First-principles data

Ag$_{2}$CoSc$_{8}$ in Cm by r2SCAN meta-GGA => mean Bader charge (Sc) 0.95 e, mean Bader charge (Co) -3.02 e, mean Bader charge (Ag) -2.30 e
Mg2Zr2Zn15 in R-3m by r2SCAN meta-GGA => unscreened plasma energy of free electrons 3.70 eV, least unscreened plasma energy over polarisations 3.48 eV, lowest plasmon 13.19 eV, sunlight absorbed by an opaque piece 40 %, daylight through a 10 nm film 15 %, width of hyperbolic range 0.00 eV
CuTl$_{2}$CsCl$_{5}$ in I422 by r2SCAN+U+rVV10 => electrons per atom (filled shells, Cs 5p) 6.0, band centre from the valence band top (filled shells, Cs 5p) -6.56 eV, electrons per atom (filled shells, Tl 6s) 1.9, band centre from the valence band top (filled shells, Tl 6s) -3.07 eV, electrons per atom (filled shells, Tl 6p) 0.8, electrons per atom (filled shells, Cu 3d) 9.3
Nd$_{3}$SbO$_{7}$ in Cmcm by r2SCAN meta-GGA => bulk over shear modulus 1.79, longitudinal sound speed 5.94 km/s, transverse sound speed 3.37 km/s, mean sound speed 3.74 km/s, Debye temperature 458 K, minimum lattice thermal conductivity 1.2 W/(m K)